Computed values

GFN1-xTB (tight binding) gives tungsten disulfide (R-3m) a density of states N(E) averaged over approximately EF ± 0.4 eV of 0.429 states/eV per atom.
r2SCAN+rVV10 gives Fe at the vanadium position (Fe_V) in D022 vanadium trialuminide (I4/mmm) (on 1 of 9 sublattice sites) a density of states N(E) averaged over approximately EF ± 0.4 eV of 0.211 states/eV per atom, a spin polarisation in the vicinity of the Fermi level of 11.96 %, a total magnetization of the cell of 2.216 μ_B and a largest single-site spin moment (m_max) of 2.316 μ_B.
HSEsol gives TiNbS2Se2 (C2/m) a density of states N(E) averaged over approximately EF ± 0.4 eV of 0.364 states/eV per atom.
HSE06 gives Pt2Pd6Rh (Immm) a density of states N(E) averaged over approximately EF ± 0.4 eV of 1.175 states/eV per atom and a ΔH_mix relative to RhPt8 (I4/mmm) and RhPd8 (I4/mmm) of -8.352 meV/atom.
PBEsol predicts that Ir3Mo (P63/mmc) has a density of states N(E) averaged over approximately EF ± 0.4 eV of 0.619 states/eV per atom.
r2SCAN predicts that Y at the Ba position (Y_Ba) in CuBa (R-3m) (on 1 of 14 sublattice sites) has a density of states N(E) averaged over approximately EF ± 0.4 eV of 0.783 states/eV per atom.
PBEsol gives a neutral missing Pd atom (v_Pd) (site 1 of 2) in SnPd6Ba2Sb (C2/m) (supercell size: 30 atoms) a density of states N(E) averaged over approximately EF ± 0.4 eV of 0.448 states/eV per atom.
r2SCAN predicts that SnIn2Cu6Pd6 (C2/m) has a density of states N(E) averaged over approximately EF ± 0.4 eV of 0.359 states/eV per atom and a ΔH_mix relative to Pd2Cu2Sn (C2/m) and Pd2Cu2In (C2/m) of 0.007 meV/atom.